amorphous In-Ga-Zn-O (In:Ga:Zn = 1:1:2), O atom (neighbours Zn at 1.98 Å (which has 4 O), Zn at 2.01 Å (2 O), In at 2.19 Å (6 O), In at 2.26 Å (5 O); 2.77 Å from the defect) at an O vacancy with one H 2.1 Å away (charge 0; as H on metal; the missing O was bonded to 1 In, 1 Ga and 2 Zn; the metals nearest to the vacant site are Zn at 1.6 Å, Zn at 1.9 Å, In at 2.2 Å, Ga at 3.0 Å and Ga at 3.5 Å) / DFT (r2SCAN) (remark: a learned potential made the glass; it may ionize in a larger cell; this form is never the stable one in HSE06) / atomic s spin population ρs in the PAW sphere 0.003 electrons / α minus β p-electron population in the atom's PAW sphere 0.034 electrons
bixbyite In2O3, N_O-Ti_In pair, charge 0, C1 symmetry, local vibrational mode: the 2nd highest of 3, mostly of atoms other than the defect's N, in a phonon gap / DFT (r2SCAN) (remark: the structure may be metastable in r2SCAN) / kinetic energy fraction of the mode localized on a Ti neighbor at 1.85 Å from the defect N 0.23 / fraction of the mode's kinetic energy on a nearby In atom 0.09 / modal KE fraction (O neighbour, 2.73 Å from defect N) 0.09 / fraction of the mode's kinetic energy on a nearby O atom 0.06 / modal KE fraction (O neighbour, 2.75 Å from defect N) 0.04 / modal KE fraction (In neighbour, 2.26 Å from defect N) 0.03
gaseous Sn(MeCp)2⁻, doublet, rearranged, anion of: bis(methylcyclopentadienyl)tin / ωB97X-D3(BJ) / minimum Sn-C distance 2.491 angstrom
β-Si3N4(0001) surface with 6.0 OH and 6.0 NH groups per nm², C atom (in C11H24HfN3; bonded to 3 H and N; one of 6 alike) of reacted HfCp(NMe2)3 (turned into C11H24HfN3 (with H from the slab, on O)), θ = 0.67 nm⁻² / HSE06 ΔSCF on r²SCAN+rVV10 geometries (remark: its lab check passed, but had no case like this; the surface is metastable, as it has a lower form; other products may be lower) / binding energy Eb of the carbon 1s level with respect to the vacuum level of the surface without adsorbates (calibrated to one measured line) 290.72 eV
cubic Y2O3 in Ia-3, Si on Y's site next to Si on Y's site, charge +1, spin 1/2, on the Y site with 6 O at a mean 2.28 Å and the Y site with 6 O at a mean 2.28 Å, about C1 symmetry, nucleus: O with 4 Y at 2.24 to 2.29 Å, 4.23 Å from the atom with the most spin / DD-PBE0 on HSE06 geometries (remark: this charge is never the stable one) / ¹⁷O Fermi contact term -16.1 MHz / anisotropic part b of the ¹⁷O hyperfine interaction (A∥ = a_iso + 2b) -3.30 MHz / ¹⁷O quadrupole coupling constant -1.07 MHz / Voronoi atomic spin population ρ 0.062 electrons
rutile TiO2 in P42/mnm, Ga_Ti-H_i pair, charge -1, spin 1/2, about C1 symmetry, nucleus: Ti with 6 O at 1.95 to 2.04 Å, with the most spin / PBEsol on HSE06 geometries (remark: hardly checked against measurements for such a metal; much of the isotropic part may be the PAW potential's error; the orbital term is left out, and may be large) / ⁴⁷Ti Fermi contact term a_iso 11.1 MHz
Al2 Pt1 in Fm-3m, V_Al–C complex, C adjacent to 4 Al and 1 Pt, with off-site displacement of host Pt / RPBE on rescaled r²SCAN geometries (remark: not checked against measurements; the lowest interstitial has a host atom off its site, which may take a high barrier to reach; in the undisturbed crystal it would dissolve less, bind to vacancies more strongly and perhaps move faster) / binding energy of interstitial carbon to the vacancy excluding ZPE (positive for attraction) 0.56 eV / Eb(C–vacancy) for interstitial C (positive = bound, incl. r²SCAN ZPE) 0.55 eV
Si(110) with one Si-H bond per outermost atom, of which 4.8 per nm² are converted to Si-F, recoil ejection of SiF from the surface, entire SiF fragment knocked perpendicularly away from the surface, initially held by 3 Si–Si bonds with its Si atom 1.29 Å lower than the highest atom, lateral cell area 1.25 nm², 0 K / DFT (r2SCAN) / average Si-Si bond length to the surface before the kick 2.35 angstrom / initial Si-F bond length within the group 1.62 angstrom / pre-recoil total Bader charge of the fragment 0.02 e